copper vanadium oxide (Cu3VO6) [Cmc21, no. 36]
functional: r²SCAN and HSE06
frequency of the strongest IR mode: 651 1/cm
maximum IR mode intensity: 2011 km/mol
sum of infrared (IR) band intensities: 6896 km/mol
highest polar LO phonon frequency: 985 1/cm

Sr5OS4 [I4, no. 79]
functional: r²SCAN+rVV10 and r²SCAN
frequency of the strongest IR mode: 189 1/cm
maximum IR mode intensity: 936 km/mol
sum of infrared (IR) band intensities: 4038 km/mol
highest polar LO phonon frequency: 335 1/cm

NdBi2O4Br [P4/mmm, no. 123]
functional: r²SCAN
frequency of the strongest IR mode: 264 1/cm
maximum IR mode intensity: 5020 km/mol
sum of infrared (IR) band intensities: 7355 km/mol
highest polar LO phonon frequency: 522 1/cm

zinc nitrate (Zn(NO3)2) [R-3, no. 148]
functional: r²SCAN
frequency of the strongest IR mode: 1370 1/cm
maximum IR mode intensity: 2910 km/mol
sum of infrared (IR) band intensities: 5211 km/mol
highest polar LO phonon frequency: 1485 1/cm

GeSeS [P21/c, no. 14]
functional: r²SCAN+rVV10 and r²SCAN
frequency of the strongest IR mode: 367 1/cm
maximum IR mode intensity: 265 km/mol
sum of infrared (IR) band intensities: 620 km/mol
highest polar LO phonon frequency: 405 1/cm

Sr2SiSe2S2 [P21/m]
functional: r²SCAN+rVV10 and r²SCAN
frequency of the strongest IR mode: 440 1/cm
maximum IR mode intensity: 441 km/mol
sum of infrared (IR) band intensities: 2050 km/mol
highest polar LO phonon frequency: 543 1/cm

CrGeNbO6 [P42nm]
functional: r²SCAN+U and HSE06
frequency of the strongest IR mode: 422 1/cm
maximum IR mode intensity: 2782 km/mol
sum of infrared (IR) band intensities: 11668 km/mol
highest polar LO phonon frequency: 823 1/cm

Sr3Al2O6 [I4/mmm]
functional: r²SCAN
frequency of the strongest IR mode: 397 1/cm
maximum IR mode intensity: 3385 km/mol
sum of infrared (IR) band intensities: 7476 km/mol
highest polar LO phonon frequency: 767 1/cm